Calculated properties

We ran ωB97X-D3(BJ) on the transition state of the gas-phase ligand exchange Ti(CH3)Cl3 + Zn(C2H5)2 → Ti(C2H5)Cl3 + Zn(C2H5)(CH3) (singlet path) and found that its Ti-C distance (breaking bond) is 2.35 Å, its Ti-C Mayer bond order (breaking bond) is 0.55, its Zn-C distance (breaking bond) is 2.75 Å, its Zn-C Mayer bond order (breaking bond) is 0.10, its length of the developing titanium–carbon bond is 2.13 Å and its Ti–C Mayer bond order (forming bond) is 1.01.
We ran ωB97X-D3(BJ) on the gas-phase ligand-exchange TS for Rh(CH2CHCH2)3 + TiCl4 → Rh(CH2CHCH2)2Cl + Ti(CH2CHCH2)Cl3 (singlet pathway, elementary step 1 of 2) and found that its Ti–C separation for the bond created by the reaction is 2.21 Å and its Mayer bond order of the Ti–C bond formed in the reaction is 0.86.